Simulation summary

With DFT-PBEsol, we obtain for MnFe3Co2Ni10 in Pmm2 (close pair) a DOS within ~0.4 eV of E_F of 0.932 states/eV per atom, a spin polarization near the Fermi level of -29.85 %, a net magnetic moment of the simulation cell (spin only) of 20.18 μ_B and a maximum spin magnetic moment on a single atom of 2.835 μ_B.
With PW91, we obtain for a Fe substitutional on Pt in orthorhombic NiPtSi2 in Pmn2_1 (25% Fe) a DOS within ~0.4 eV of E_F of 0.311 states/eV per atom.
Calculations on a Fe substitutional on Mn in Heusler Co2GaMn (1 in 8) with DFT-PBEsol yield a DOS within ~0.4 eV of E_F of 0.581 states/eV per atom, a spin polarization near the Fermi level of 57.38 %, a net magnetic moment of the simulation cell (spin only) of 33.58 μ_B and a maximum spin magnetic moment on a single atom of 2.646 μ_B.
With DFT-PBEsol, we obtain for a neutral missing Pd atom in hexagonal PdZn3 in P-6m2 (36-atom cell) a DOS within ~0.4 eV of E_F of 0.363 states/eV per atom.
Calculations on a Ge substitutional on Si in orthorhombic SiTi in Cmmm (12.5% Ge) with DFT (LDA) yield a DOS within ~0.4 eV of E_F of 0.596 states/eV per atom.
With DFT-PBE, we obtain for cubic Rh3Ti in Pm-3m a DOS within ~0.4 eV of E_F of 0.869 states/eV per atom.
Calculations on neutral interstitial Li in rhombohedral As2GeZn in R3m (28-atom cell) with DFT-PBEsol yield a DOS within ~0.4 eV of E_F of 0.172 states/eV per atom.
With DFT (LDA), we obtain for Nb2AsP in Imm2 (remark: doubtful: the average over energy may be far from the value at the Fermi level itself, and can even change the other way) a DOS within ~0.4 eV of E_F of 0.302 states/eV per atom.
With vdW-DF, we obtain for a Ta substitutional on Cr in tetragonal CrSi2 in I4/mmm (1 in 9) a DOS within ~0.4 eV of E_F of 0.217 states/eV per atom.
With LDA (VWN), we obtain for tetragonal BaGaIn2NaP4 in P-42m (remark: doubtful) a DOS within ~0.4 eV of E_F of 0.131 states/eV per atom.
Calculations on β-MgPd3 with revPBE yield a DOS within ~0.4 eV of E_F of 0.846 states/eV per atom.
Calculations on tetragonal N3Ta2Ti in I4/mmm with DFT-PBEsol yield a DOS within ~0.4 eV of E_F of 0.416 states/eV per atom.
With PBE+D3, we obtain for monoclinic C5GeSi6 in Cm a DOS within ~0.4 eV of E_F of 0.101 states/eV per atom.
With RPBE, we obtain for a N substitutional on C in hexagonal C2Nb4PS in P-6m2 (under +2.4% of biaxial strain in the (0001) plane, 1 in 8) a DOS within ~0.4 eV of E_F of 0.416 states/eV per atom.
Calculations on a neutral Co vacancy (site 1 of 2) in RuCoNi2Ge4 in Pm (32-atom cell) with DFT-PBEsol yield a DOS within ~0.4 eV of E_F of 0.377 states/eV per atom.
With DFT-PBEsol, we obtain for Sc2Hf5ZrN2 in Amm2 (remark: doubtful: the average over energy may be far from the value at the Fermi level itself, and can even change the other way) a DOS within ~0.4 eV of E_F of 0.658 states/eV per atom.
With DFT (r2SCAN), we obtain for a neutral Ni vacancy in L10 NiFe in P4/mmm (32-atom cell) a DOS within ~0.4 eV of E_F of 0.634 states/eV per atom, a spin polarization near the Fermi level of -59.21 %, a net magnetic moment of the simulation cell (spin only) of 56.49 μ_B and a maximum spin magnetic moment on a single atom of 2.993 μ_B.
With TPSS, we obtain for a neutral Se vacancy (site 2 of 3) in Pt2SSe3 in P3m1 (24-atom cell) a DOS within ~0.4 eV of E_F of 0.262 states/eV per atom.
With optB86b-vdW, we obtain for orthorhombic AlGaNSb in P222_1 a DOS within ~0.4 eV of E_F of 0.403 states/eV per atom.
With DFT (r2SCAN), we obtain for tetragonal HV2 in I4_1/amd a DOS within ~0.4 eV of E_F of 0.655 states/eV per atom.
Calculations on Ta in Im-3m with rSCAN yield a DOS within ~0.4 eV of E_F of 1.243 states/eV per atom.
Calculations on a neutral missing Re atom in hexagonal CRe2 in P6_3/mmc (24-atom cell) with DFT-PBEsol yield a DOS within ~0.4 eV of E_F of 0.380 states/eV per atom.
With DFT-PBEsol, we obtain for a Ni substitutional on Au in rhombohedral AuSbTe2 in R3m (1 in 7) a DOS within ~0.4 eV of E_F of 0.571 states/eV per atom.
With DFT-PBE, we obtain for a Bi substitutional on Mo (site 2 of 2) in hexagonal MoN in P6_3/mmc (1 in 16) a DOS within ~0.4 eV of E_F of 0.440 states/eV per atom.
Calculations on monoclinic C4NNb4 in Cm with DFT (LDA) yield a DOS within ~0.4 eV of E_F of 0.321 states/eV per atom.
Calculations on Cd substituting for In (site 1 of 2) in In2Al2AsSb3 in R3m (1 in 8) with DFT (r2SCAN) yield a DOS within ~0.4 eV of E_F of 0.099 states/eV per atom.
With DFT (LDA), we obtain for Pt substituting for Pd in Pd in Fm-3m (1 in 27) (remark: doubtful) a DOS within ~0.4 eV of E_F of 1.574 states/eV per atom.
Calculations on a Ca substitutional on Sr in tetragonal NbO6Sr2Ti in I4/m (1 in 6) with DFT-PBEsol yield a DOS within ~0.4 eV of E_F of 0.216 states/eV per atom.
Calculations on a neutral missing Te atom (next to 3 Sn) in trigonal S2SnTe2Ti in P3m1 (24-atom cell) with PBE+D3(BJ) (remark: doubtful) yield a DOS within ~0.4 eV of E_F of 0.473 states/eV per atom.
Calculations on a neutral missing W atom (next to 6 Si, 4 Ti and 2 W) in orthorhombic NbSi4TiW2 in Pmm2 (32-atom cell) with DFT (r2SCAN) yield a DOS within ~0.4 eV of E_F of 0.491 states/eV per atom.
Calculations on a Ge substitutional on Ga (4-fold site) in cubic Ga7Pt3 in Im-3m (1 in 28) with DFT-PBE yield a DOS within ~0.4 eV of E_F of 0.225 states/eV per atom.
With DFT-PBEsol, we obtain for a neutral missing Zr atom in cubic ordered Hf0.25Zr0.75C in Pm-3m (32-atom cell) a DOS within ~0.4 eV of E_F of 0.259 states/eV per atom.